Calculated properties

crystal; space group; case; theory; remark; result
P at the Σ7 [-111] symmetric tilt boundary with a (321) boundary plane in bcc Mo; -; substituting for Mo 1.8 Å from the boundary plane, one solute atom per 0.93 nm²; DFT-r2SCAN; this method missed its lab check; segregation energy relative to a substitutional site in bulk Mo (negative = favorable segregation) -1.55 eV
YPd₂Si₂; I4/mmm; -; DFT-r2SCAN; not checked against measurements; "areal ballistic conductance for transport normal to the (001) plane 0.824 ×10¹⁵ S/m²; areal ballistic conductance for transport normal to the (100) plane 0.562 ×10¹⁵ S/m²; areal ballistic conductance for transport normal to the (110) plane 0.545 ×10¹⁵ S/m²; areal ballistic conductance for transport normal to the (101) plane 0.624 ×10¹⁵ S/m²; areal ballistic conductance for transport normal to the (111) plane 0.570 ×10¹⁵ S/m²; mean ballistic G/A, averaged over all planes 0.667 ×10¹⁵ S/m²"
CH₃CO* dissociation to CH₂CO* + H* on CO/Ir(111) with 7.8 CO species/nm²; -; 1.03 nm² cell; harmonic transition-state theory on rev-vdW-DF2; "this method missed its lab check on clean surfaces' barriers; the layer rearranges into a higher form than its reference, and a lower one may exist"; "log10(kf/s⁻¹) at 200 °C 0.0; log10(kf/s⁻¹) at 300 °C 2.1; log10(kf/s⁻¹) at 400 °C 3.7; log10(k_rev/s⁻¹) at 300 °C, per site at unit coverages 6.7"
amorphous InGaZnO4; -; "O atom (bonded to 2 In, 1 Ga and 1 Zn; 3.19 Å from the defect) at an O vacancy holding one H (charge -1; as H on metal; the missing O was bonded to 3 In and 1 Zn; nearest metals Zn at 1.5 Å, Zn at 1.7 Å, Zn at 1.8 Å, Zn at 2.4 Å and Zn at 3.2 Å)"; LAK on r²SCAN geometries; "such values missed their lab check; a learned potential made the glass; metals trap two of the electrons, and in HSE06 such forms are almost never as stable as charge +1; includes a lasting rearrangement of the glass"; ¹⁷O quadrupolar coupling constant C_Q -2.79 MHz
amorphous Hf2Si2O5N2; -; reaction Hf-O + H2O → Hf-OH + H-O of one molecule with one Hf-O bond, at one 2.02 Å bond picked for a low transition state, with the attacked Hf bonded to 3 O and 2 N, and the leaving O to 3 Hf at angles of 122° and 133° to the bond; transition-state theory on r²SCAN+rVV10; "not checked against measurements; a learned potential made the glass; other bonds change too; the attacked bond doesn't fully break; no tunnelling or back reaction"; "log10(A/s⁻¹) at 25 °C (ZPE term included in A) 14.5; log10(A/s⁻¹) at 400 °C (ZPE term included in A) 13.7; log10(A/s⁻¹) at 900 °C (ZPE term included in A) 13.6"
substrate-free ZrO₂ film with a thickness of 2 cation layers, cut parallel to the (001) plane of the polar Pca21 crystal; -; polar axis c, with 1 × (F⁻ added on the positive face and O replaced by F on the negative face) per 27 Å² cell, faces named by its polarization as cut; r²SCAN+rVV10; "not checked against measurements; the film left that phase as it relaxed, and what it became depends on the search"; interlayer separation Δz between cation planes 1 and 2 (plane 1 at the positive polar surface) 2.273 Å
fluorinated α-Al2O3(0001), with 15.3 F per nm²; -; reaction Al* + 3 F* + 2 H2O(g) → Al vacancy + AlF(OH)2(g) + 2 HF(g) at a top Al atom (originally bonded to 3 O and 3 F), 1.37 nm² cell; r²SCAN+rVV10; this method missed its lab check on which materials etch; ΔE_rxn per atom removed (overall reaction) 5.79 eV
an O vacancy holding one H in amorphous Ga-Zn oxide (Ga:Zn = 1:2); -; Fermi level at the conduction band minimum, against ½O2 and ½H2; HISS; "a learned potential made the glass; not checked against measurements; some of its traps are shallow in r2SCAN, and may ionise in a larger cell"; root-mean-square deviation of the formation energy from its site average, charge -1 0.46 eV
α-quartz silicon dioxide; P3₂21; As_O, charge -1, atom: O with 2 Si at 1.59 to 1.64 Å, 3.0 Å from the defect; PBEsol ΔSCF on r²SCAN geometries; such values missed their lab check; ΔEB(O 1s) relative to the perfect crystal -1.43 eV
ZrOCl₂⁻(g) → ZrCl₂⁻(g) + O(g); -; -; ωB97M-V//ωB97X-D3(BJ); not checked against measurements; D(0 K) 8.00 eV
substitutional P (Si site, 2.6 Å deep) in Si-terminated RhSi(011) (MnP prototype); -; axes b < a < c; rev-vdW-DF2; -; "Δz of P from the topmost clean-surface atoms (positive outward) -2.56 Å; shift of P from its lattice site 0.03 Å; shortest d(P–Rh) 2.31 Å; shortest d(P–Si) 2.69 Å; P Bader charge 0.08 e; Δr_max (host atoms) 0.08 Å"
Si₃H₈* dissociation to SiH₃SiH₂* and SiH₃* on the mixed Ni/Si termination of NiSi(010) (b < a < c setting); -; -; harmonic transition-state theory on rev-vdW-DF2; "this method missed its lab check on barriers; an adsorbate has partly split"; "log10(kf/s⁻¹) at 200 °C 4.9; log10(kf/s⁻¹) at 300 °C 6.1; log10(kf/s⁻¹) at 400 °C 7.0"